First-principles data

| Crystal | Space group | Functional | Result |
|---|---|---|---|
| Ca2YMg5 | I4/mmm | r2SCAN | mean Bader atomic volume of calcium 17.7 Å³; mean Bader atomic volume of yttrium 27.0 Å³; mean Bader atomic volume of magnesium 32.1 Å³ |
| RbLaSiTe4 | P2_1/m, no. 11 | r2SCAN+rVV10 | calculated Eg 1.25 eV |